| Crystal | Case | Functional | Remark | Result |
|---|---|---|---|---|
| unpassivated GaAs(110) surface | etch step COF2(g) → COF (on 1 As) + F (on 1 Ga) (COF2 breaking its C-F bond), supercell cross-section 1.35 nm² | r²SCAN+rVV10 | the saddle covers only a later part of the step; charges from the smooth valence density | total Bader charge of the atoms that came from the gas (at the transition state) -0.93 e |
| OH-terminated SiO₂(101) (α-cristobalite, single silanols, 4.9 OH nm⁻²) | etch step (*O)3SiF + HF(g) → (*O)2SiF2 + *OH (HF breaking the Si-O back bond; biaxially strained by +2%), supercell cross-section 1.70 nm² | r²SCAN+rVV10 | charges from the smooth valence density | total Bader charge of the atoms that came from the gas (at the transition state) -0.10 e; total Bader charge of the atoms that came from the gas (with the products adsorbed) -0.16 e |
| clean InP(110) | reaction Si2H6(g) → SiH3* + SiH3* (dissociative adsorption; SiH3 goes to the In atom and SiH3 to the P atom) at two bonded surface atoms (bare In and bare P), 1.47 nm² cell | r²SCAN+rVV10 | charges from the smooth valence density | total Bader charge of the atoms that came from the gas (after the step, with any gaseous product gone) 0.42 e |
| monolayer MoSe2 | etch step ClF3(g) → ClF2 (near the surface, with no covalent bond to it) + F (on 1 Se), where the ClF2 is held as an anion (ClF3 breaking its Cl-F bond), supercell cross-section 1.51 nm² | r²SCAN+rVV10 | charges from the smooth valence density | total Bader charge of the atoms that came from the gas (at the transition state) -0.36 e; total Bader charge of the atoms that came from the gas (with the products adsorbed) -1.39 e |
| unpassivated In₀.₅Ga₀.₅As(110) surface | etch step *InCl + HCl(g) → *InCl-Cl + H (on 1 As) (HCl splitting its H-Cl bond; once the site has reacted with 1 HCl), supercell cross-section 1.46 nm² | r²SCAN+rVV10 | the alloy is an ordered stand-in; the saddle covers only a later part of the step; charges from the smooth valence density | total Bader charge of the atoms that came from the gas (at the transition state) -0.19 e |
| bare β-Si3N4(0001) | etch step Br2(g) → Br (on 1 N and 1 Si) + Br (on 1 Si) (Br2 breaking its Br-Br bond), 1.50 nm² cell | r²SCAN+rVV10 | the surface is metastable, as it has a lower form; charges from the smooth valence density | total Bader charge of the atoms that came from the gas (at the transition state) -0.07 e; total Bader charge of the atoms that came from the gas (with the products adsorbed) -0.64 e |